Computed values

## Ca6N (P-3m1)
r²SCAN+rVV10 results
volume: 33.5 Å³/atom

## (NH4)2TcCl6 (Fm-3m)
r²SCAN+rVV10 results
formation energy: -0.85 eV/atom

## GdBiO4 (I41/a)
r²SCAN+rVV10 results
volume: 13.4 Å³/atom

## TmPt3B (P4mm)
PBE results
bulk modulus: 186 GPa

## MnGeO3 ilmenite
r²SCAN+U results
density: 5.57 g/cm³
energy above competing phases: -17 meV/atom
experiment: MnGeO3 (orthopyroxene (enstatite type), Pbca): density 4.777 g/cm³ (X-ray lattice constants)

## LiMnAs (P42/mmc)
r2SCAN results
net magnetic moment: 0.00 μB/atom

## Ta2W4GeB (Pmmm)
r2SCAN results
bulk modulus: 264 GPa

## Cd(OH)2·H2O (Cmc21)
r²SCAN+D3 results
computed least direct gap: 2.96 eV

## MnF3 (C2/c)
r²SCAN+U results
spin polarisation of a current along its best direction: 0.0 %
largest altermagnetic splitting: 0.00 eV
mean altermagnetic splitting: 0.000 eV
lead of the best altermagnetic order over the best other: -57.2 meV per magnetic atom

## zinc blende GeSi (F-43m)
r2SCAN results
volume: 21.3 Å³/atom

## Li3BN2 (C2/m), face: (0 1 0)
r²SCAN, with faces that a learned potential relaxed and DFT didn't results
formation energy of a 5 nm particle, from slabs that a learned potential relaxed and DFT didn't: -0.880 eV per atom

## Mg2VB6 (R-3m)
r2SCAN results
bulk modulus: 177 GPa

## hexagonal KLiSO4
r²SCAN0 results
formation energy: -2.09 eV/atom

## ReSbTe (C2/m)
r²SCAN+rVV10 results
net magnetic moment: 0.00 μB/atom

## RbK2Cu3P2 (R-3m)
HSEsol results
computed band gap: 2.01 eV

## HfBr2F (C2/m)
r²SCAN+rVV10 results
density: 6.00 g/cm³
energy above competing phases: 22 meV/atom
cohesive energy: 4.90 eV/atom